Computed values

HSE run on tetragonal TiTaMo2 intermetallic (space group #123), Sc_Ta center, substituted fraction x = 1/8 finished: substitutional energy = 1.76 eV
DFT-LDA run on orthorhombic lead dioxide (space group #62), Hf_Pb center, substituted fraction x = 1/8 (remark: doubtful: it includes the strain energy of another functional's geometry) finished: substitutional energy = -7.78 eV